rock-salt PrN
functional: r²SCAN
mass density: 7.25 g/cm³
formation energy ΔE_cp relative to the most competing phases: -238 meV atom⁻¹
experiment: density = 7.46 g/cm³ (cubic, 298 K)

MgAuIn (space group F-43m)
functional: the bands' velocities (r2SCAN, with PBEsol's spin-orbit correction)
bare plasma frequency from the r2SCAN functional, after any correction for spin-orbit effects: 7.44 eV

Mg2InTaO6 (space group R3)
functional: MPB, on r2SCAN+rVV10 with the gap of HSE06
minimum pitch between two waveguides at 450 nm: 845 nm

Pd2Cu5Ga (space group Pbam)
functional: phonons alone in r2SCAN, at 300 K
conduction-electron mean free path at 300 K calculated with r2SCAN plus any correction for spin-orbit interaction: 24.8 nm
intrinsic (phonon-limited) resistivity ρ_e-ph at T = 300 K (r²SCAN plus SOC correction, if any): 6.75 micro-ohm cm

Na2ZnGeSe4 (space group I-4)
functional: r²SCAN
atomic volume: 26.4 Å³/atom

B3 BeS
functional: r2SCAN+rVV10
theoretical E_g: 3.54 eV
experiment: band gap = 5.5 eV

BaCdGa3 (space group I-4m2)
functional: r²SCAN
bulk modulus B: 50 GPa

Cu2GaAlSe4 (space group I-4)
functional: AMSET without the carriers' screening of phonons (r2SCAN's bands fitted to HSE06's, with spin-orbit coupling)
μ_e (AMSET, 300 K): 828 cm²/Vs
n-type PF_max at 300 K calculated with AMSET: 5.0 μW/(cm K²)
S (AMSET, n_e = 10¹⁹ cm⁻³, T = 300 K): -100 μV/K
peak n-type ZT at 300 K with an assumed lattice thermal conductivity: 0.13
electron drift mobility along the second-best axis at T = 300 K from AMSET: 799 cm²/Vs
electron POP scattering rate at 300 K (undoped crystal): 13.2 per ps